Task: estimate the r²SCAN + spin-orbit coupling result for the copper cobalt indium selenide CuCo4InSe8 in #216.
Answer: valence-band split-off energy 0.38 eV, spin splitting of the valence band 0.00 meV and conduction-electron spin splitting 0.00 meV

Q: What does r²SCAN + spin-orbit coupling give for the magnesium cadmium selenide MgCdSe2 in #8?
A: The valence-band split-off energy is 0.36 eV, the spin splitting of the valence band is 0.00 meV, the spin-splitting coefficient α_VB is 0.08 eV Å and the conduction-electron spin splitting is 0.00 meV.

Task: estimate the r²SCAN + spin-orbit coupling result for the strontium calcium telluride SrCa3Te4 in #65.
Answer: valence-band split-off energy 0.87 eV, spin splitting of the valence band 0.00 meV, spin-splitting coefficient α_VB 0.00 eV Å, conduction-electron spin splitting 0.00 meV and SOC-induced spin-splitting parameter α (conduction band) 0.00 eV Å

Task: estimate the r²SCAN + spin-orbit coupling result for Ge7Si9 in #1.
Answer: valence-band split-off energy 0.16 eV, spin splitting of the valence band 0.00 meV and conduction-electron spin splitting 0.00 meV

Q: What does r²SCAN + spin-orbit coupling give for BaLaMgSbO6 in #216?
A: The valence-band split-off energy is 0.018 eV, the spin splitting of the valence band is 0.00 meV and the conduction-electron spin splitting is 22 meV.

Task: estimate the r²SCAN + spin-orbit coupling result for the lithium strontium arsenide Li4SrAs2 in #166.
Answer: valence-band split-off energy 0.26 eV, spin splitting of the valence band 0.00 meV, spin-splitting coefficient α_VB 0.00 eV Å, conduction-electron spin splitting 0.00 meV and SOC-induced spin-splitting parameter α (conduction band) 0.00 eV Å

Q: What does r²SCAN + spin-orbit coupling give for half-Heusler LiAlSi?
A: The valence-band split-off energy is 0.037 eV, the spin splitting of the valence band is 0.00 meV and the conduction-electron spin splitting is 0.00 meV.

Task: estimate the r²SCAN + spin-orbit coupling result for the lithium silver telluride LiAgTe in #216.
Answer: valence-band split-off energy 0.59 eV, spin splitting of the valence band 0.00 meV and conduction-electron spin splitting 0.00 meV

Task: estimate the r²SCAN + spin-orbit coupling result for the yttrium scandium selenide YScSe3 in #44.
Answer: valence-band split-off energy 0.43 eV, spin splitting of the valence band 0.00 meV, spin-splitting coefficient α_VB 0.19 eV Å and conduction-electron spin splitting 0.00 meV

Q: What does r²SCAN + spin-orbit coupling give for CsMg3ZnAs3 in Pmm2?
A: The valence-band split-off energy is 0.28 eV, the spin splitting of the valence band is 17 meV, the spin-splitting coefficient α_VB is 0.56 eV Å and the conduction-electron spin splitting is 0.00 meV.

Q: What does r²SCAN + spin-orbit coupling give for the zirconium sulfide ZrS2 in #227?
A: The valence-band split-off energy is 0.11 eV, the spin splitting of the valence band is 0.00 meV, the spin-splitting coefficient α_VB is 0.00 eV Å, the conduction-electron spin splitting is 0.00 meV and the SOC-induced spin-splitting parameter α (conduction band) is 0.00 eV Å.

Task: estimate the r²SCAN + spin-orbit coupling result for the copper scandium selenide CuSc5Se8 in #216.
Answer: valence-band split-off energy 0.11 eV, spin splitting of the valence band 0.00 meV and conduction-electron spin splitting 0.00 meV